B2 cobalt monosilicide, substitutional Re on the Co site, 1 in 16 / PBEsol+DMFT / largest lasting moment of a d shell in the paramagnet: 0.419 μB / largest instantaneous moment of a d shell: 1.339 μB
gadolinium palladium antimonide (GdPdSb) in P63mc, hexagonal, (10-10) facet, 3.9 Å film / DFT (PBEsol) / density of states within about 0.2 eV of the Fermi level: 1.061 states/eV per atom / spin polarisation near the Fermi level: -56.13 % / largest spin moment on one atom: 6.970 μB
Mg-Au-Ag compound Mg2Au3Ag4 in C2/m, monoclinic, neutral Au antisite on the Mg site, 36-atom cell, from the pure elements / DFT (PBEsol) / formation energy: 1.05 eV
Au2AlGaGe2Se8 in C2, monoclinic / hybrid DFT (HSE06) / calculated band gap: 1.77 eV
yttrium nickel zinc oxide (Y2NiZnO6) in R-3, rhombohedral / DFT (PBEsol) (remark: without LO-TO splitting) / highest zone-center phonon frequency: 650 cm⁻¹
CsRbHgF6 in P3m1, neutral Rb interstitial, 27-atom cell, from the pure elements / hybrid DFT (HSE06) (remark: doubtful: it includes the strain energy of another functional's geometry) / formation energy: -3.48 eV
iron germanide (Fe3Ge2) in R-3m, rhombohedral / DFT (r2SCAN) / net magnetic moment: 1.34 μB per atom [experimental value: Fe1.5Ge (alloy, Ni2In type, P63/mmc): saturation moment per atom 0.84 μB]
A15 trimolybdenum silicide, substitutional Fe on the Si site, 1 in 8 / DFT (r2SCAN) / density of states within about 0.4 eV of the Fermi level: 0.495 states/eV per atom / spin polarisation near the Fermi level: -7.90 % / net spin moment of the cell: 3.232 μB / largest spin moment on one atom: 2.929 μB